DFT results

We ran transition-state theory with Eckart tunneling on ωB97M-V//ωB97X-D3(BJ) on the gas-phase ligand exchange SiBr4 + SiH(CH3)3 → SiHBr3 + SiBr(CH3)3 (remark: not checked against measurements) and found that its log10(k$_{∞}$/k$_{coll}$) at 100 °C is -27.4, its log10(k$_{∞}$/k$_{coll}$) at 200 °C is -22.7, its log10(k$_{∞}$/k$_{coll}$) at 300 °C is -19.6 and its log10(k$_{∞}$/k$_{coll}$) at 400 °C is -17.5.
When the protonolysis reaction SiF(OCH$_{3}$)$_{3}$(g) + HF(g) → SiF$_{2}$(OCH$_{3}$)$_{2}$(g) + CH$_{3}$OH(g) is calculated with transition-state theory with Eckart tunneling on ωB97M-V//ωB97X-D3(BJ) (remark: this method missed its lab check on rates), the log10(k$_{∞}$/k$_{coll}$) at 100 °C is -11.5, the log10(k$_{∞}$/k$_{coll}$) at 200 °C is -10.0, the log10(k$_{∞}$/k$_{coll}$) at 300 °C is -9.0 and the log10(k$_{∞}$/k$_{coll}$) at 400 °C is -8.3.
When the gas-phase abstraction Si(CH3)3(N(CH3)2) + CF3 → Si(CH2)(CH3)2(N(CH3)2) + CHF3 is calculated with transition-state theory with Eckart tunneling on ωB97M-V//ωB97X-D3(BJ), the log10(k$_{∞}$/k$_{coll}$) at 100 °C is -8.3, the log10(k$_{∞}$/k$_{coll}$) at 200 °C is -7.8, the log10(k$_{∞}$/k$_{coll}$) at 300 °C is -7.4 and the log10(k$_{∞}$/k$_{coll}$) at 400 °C is -7.0.
When the gas-phase oxygen transfer Cu(hfac) + N2O → CuO(hfac) + N2 (hfac: hexafluoroacetylacetonate) is calculated with transition-state theory with Eckart tunneling on ωB97M-V//ωB97X-D3(BJ) (remark: this method missed its lab check on rates; spin-contaminated; part of the path wasn't followed, so the barrier may be higher; needs a change of spin, so may be far slower; a far lower saddle may exist), the log10(k$_{∞}$/k$_{coll}$) at 100 °C on the singlet surface is -16.8, the log10(k$_{∞}$/k$_{coll}$) at 200 °C on the singlet surface is -14.0, the log10(k$_{∞}$/k$_{coll}$) at 300 °C on the singlet surface is -12.2 and the log10(k$_{∞}$/k$_{coll}$) at 400 °C on the singlet surface is -10.9.
We ran transition-state theory with Eckart tunneling on ωB97M-V//ωB97X-D3(BJ) on the gas-phase oxidative addition Ru(C2H5)Cp(CO) + HBr → RuH(C2H5)CpBr(CO) (remark: this method missed its lab check on rates; may be far slower at low pressure) and found that its log10(k$_{∞}$/k$_{coll}$) at 100 °C is -6.9, its log10(k$_{∞}$/k$_{coll}$) at 200 °C is -6.2, its log10(k$_{∞}$/k$_{coll}$) at 300 °C is -5.7 and its log10(k$_{∞}$/k$_{coll}$) at 400 °C is -5.3.
When the gas-phase oxidative-addition pathway from IrH(PF$_{3}$)$_{3}$ + CH$_{3}$CH$_{2}$I to IrH(C$_{2}$H$_{5}$)I(PF$_{3}$)$_{3}$ is calculated with transition-state theory with Eckart tunneling on ωB97M-V//ωB97X-D3(BJ) (remark: this method missed its lab check on rates; may be far slower at low pressure; backside and radical paths weren't searched), the log10(k$_{∞}$/k$_{coll}$) at 100 °C is -16.4, the log10(k$_{∞}$/k$_{coll}$) at 200 °C is -14.4, the log10(k$_{∞}$/k$_{coll}$) at 300 °C is -13.1 and the log10(k$_{∞}$/k$_{coll}$) at 400 °C is -12.2.
We ran transition-state theory with Eckart tunneling on ωB97M-V//ωB97X-D3(BJ) on the homogeneous gas-phase silylation step GeCl$_{4}$ + Si$_{2}$Cl$_{6}$ → GeCl$_{3}$SiCl$_{3}$ + SiCl$_{4}$ (remark: not checked against measurements) and found that its log10(k$_{∞}$/k$_{coll}$) at 100 °C is -47.8, its log10(k$_{∞}$/k$_{coll}$) at 200 °C is -38.9, its log10(k$_{∞}$/k$_{coll}$) at 300 °C is -33.1 and its log10(k$_{∞}$/k$_{coll}$) at 400 °C is -28.9.
When the gas-phase reaction Co(acac)2 + SiH$_{2}$Cl$_{2}$ → Co(acac)Cl + SiH$_{2}$ClOC(CH$_{3}$)(CHC(CH$_{3}$)(O)) (acac: acetylacetonate) is calculated with transition-state theory with Eckart tunneling on ωB97M-V//ωB97X-D3(BJ) (remark: not checked against measurements), the log10(k$_{∞}$/k$_{coll}$) at 100 °C is -9.4, the log10(k$_{∞}$/k$_{coll}$) at 200 °C is -8.7, the log10(k$_{∞}$/k$_{coll}$) at 300 °C is -8.2 and the log10(k$_{∞}$/k$_{coll}$) at 400 °C is -7.9.
We ran transition-state theory with Eckart tunneling on ωB97M-V//ωB97X-D3(BJ) on the gas-phase abstraction Rh(EtCp)(CO)2 + Cl → Rh(cyclo[C(CH2CH2)CHCHCHCH])(CO)2 + HCl (remark: not checked against measurements; the pair may be trapped as a complex) and found that its log10(k$_{∞}$/k$_{coll}$) at 100 °C is -1.4, its log10(k$_{∞}$/k$_{coll}$) at 200 °C is -1.7, its log10(k$_{∞}$/k$_{coll}$) at 300 °C is -1.9 and its log10(k$_{∞}$/k$_{coll}$) at 400 °C is -2.0.
We ran transition-state theory with Eckart tunneling on ωB97M-V//ωB97X-D3(BJ) on the gas-phase ligand exchange SiHCl3 + GeH4 → SiH2Cl2 + GeH3Cl (remark: not checked against measurements) and found that its log10(k$_{∞}$/k$_{coll}$) at 100 °C is -31.5, its log10(k$_{∞}$/k$_{coll}$) at 200 °C is -25.6, its log10(k$_{∞}$/k$_{coll}$) at 300 °C is -21.7 and its log10(k$_{∞}$/k$_{coll}$) at 400 °C is -19.0.
When the gas-phase reaction Ru(dmpd)2 + Si(OH)(NH2)3 → Ru(OSi(NH2)3)(dmpd) + Hdmpd (second reactant: a molecular model of a silanol on nitride; surface modeled: silicon nitride; Hdmpd: 2,4-dimethyl-1,3-pentadiene, dmpd: 2,4-dimethylpentadienyl) is calculated with transition-state theory with Eckart tunneling on ωB97M-V//ωB97X-D3(BJ) (remark: not checked against measurements), the log10(k$_{∞}$/k$_{coll}$) at 100 °C is -15.9, the log10(k$_{∞}$/k$_{coll}$) at 200 °C is -14.0, the log10(k$_{∞}$/k$_{coll}$) at 300 °C is -12.8 and the log10(k$_{∞}$/k$_{coll}$) at 400 °C is -11.9.
When the gas-phase reaction Zr(N(CH$_{3}$)$_{2}$)4 + Si$_{2}$H$_{6}$ → ZrH(N(CH$_{3}$)$_{2}$)3 + CH$_{3}$N(CH$_{3}$)SiH$_{2}$SiH$_{3}$ is calculated with transition-state theory with Eckart tunneling on ωB97M-V//ωB97X-D3(BJ) (remark: not checked against measurements), the log10(k$_{∞}$/k$_{coll}$) at 100 °C is -9.2, the log10(k$_{∞}$/k$_{coll}$) at 200 °C is -8.7, the log10(k$_{∞}$/k$_{coll}$) at 300 °C is -8.2 and the log10(k$_{∞}$/k$_{coll}$) at 400 °C is -7.9.
When the gas-phase reaction Ir(acac) + CH$_{4}$ → IrH(acac)(CH$_{3}$) (acac: acetylacetonate) is calculated with transition-state theory with Eckart tunneling on ωB97M-V//ωB97X-D3(BJ) (remark: this method missed its lab check on rates; in ωB97M-V at 300 °C it's limited by collisions, so only an upper bound; overstated, as the saddle lies below the reactants; may be far slower at low pressure), the log10(k$_{∞}$/k$_{coll}$) at 100 °C is 0.0, the log10(k$_{∞}$/k$_{coll}$) at 200 °C is 0.0, the log10(k$_{∞}$/k$_{coll}$) at 300 °C is 0.0 and the log10(k$_{∞}$/k$_{coll}$) at 400 °C is 0.0.
When the gas-phase reaction MoO2(acac)2 + cyclo[NHSiH2NHSiH2] → MoO2(NHSiH2NHSiH2OC(CH3)(CHC(O)(CH3)))(acac) (second reactant: a molecular model of a silazane ring of two Si; surface modeled: silicon nitride; acac: acetylacetonate) is calculated with transition-state theory with Eckart tunneling on ωB97M-V//ωB97X-D3(BJ) (ωB97X-V for some structures) (remark: not checked against measurements; another of the model's groups binds in the highest saddle, which may lie too low; a structure keeps a stray imaginary mode; part of the path wasn't followed, so the barrier may be higher), the log10(k$_{∞}$/k$_{coll}$) at 100 °C is -10.6, the log10(k$_{∞}$/k$_{coll}$) at 200 °C is -9.8, the log10(k$_{∞}$/k$_{coll}$) at 300 °C is -9.4 and the log10(k$_{∞}$/k$_{coll}$) at 400 °C is -9.0.
We ran transition-state theory with Eckart tunneling on ωB97M-V//ωB97X-D3(BJ) on the gas-phase addition WO2Cl2 + SiCl(CH3)3 → WO(Si(CH3)3(O))Cl3 (remark: not checked against measurements; may be far slower at low pressure) and found that its log10(k$_{∞}$/k$_{coll}$) at 100 °C is -14.7, its log10(k$_{∞}$/k$_{coll}$) at 200 °C is -13.0, its log10(k$_{∞}$/k$_{coll}$) at 300 °C is -11.8 and its log10(k$_{∞}$/k$_{coll}$) at 400 °C is -10.9.
We ran transition-state theory with Eckart tunneling on ωB97M-V//ωB97X-D3(BJ) on the protonolysis reaction WH$_{2}$Br$_{3}$(g) + H$_{2}$(g) → WH$_{3}$Br$_{2}$(g) + HBr(g) (remark: this method missed its lab check on rates; strong spin-orbit coupling is left out) and found that its log10(k$_{∞}$/k$_{coll}$) at 100 °C is -17.9, its log10(k$_{∞}$/k$_{coll}$) at 200 °C is -14.8, its log10(k$_{∞}$/k$_{coll}$) at 300 °C is -12.8 and its log10(k$_{∞}$/k$_{coll}$) at 400 °C is -11.4.
We ran transition-state theory with Eckart tunneling on ωB97M-V//ωB97X-D3(BJ) on the gas-phase ligand exchange MoH2(EtCp)2 + SiH2Cl2 → MoH(EtCp)2Cl + SiH3Cl (remark: not checked against measurements) and found that its log10(k$_{∞}$/k$_{coll}$) at 100 °C is -22.9, its log10(k$_{∞}$/k$_{coll}$) at 200 °C is -19.4, its log10(k$_{∞}$/k$_{coll}$) at 300 °C is -17.1 and its log10(k$_{∞}$/k$_{coll}$) at 400 °C is -15.5.
When the gas-phase abstraction Ta((CH3)3CN)(N(CH3)2)3 + CH3 → Ta(CH3C(CH2)(CH3)N)(N(CH3)2)3 + CH4 is calculated with transition-state theory with Eckart tunneling on ωB97M-V//ωB97X-D3(BJ) (remark: not checked against measurements), the log10(k$_{∞}$/k$_{coll}$) at 100 °C is -10.2, the log10(k$_{∞}$/k$_{coll}$) at 200 °C is -9.1, the log10(k$_{∞}$/k$_{coll}$) at 300 °C is -8.2 and the log10(k$_{∞}$/k$_{coll}$) at 400 °C is -7.6.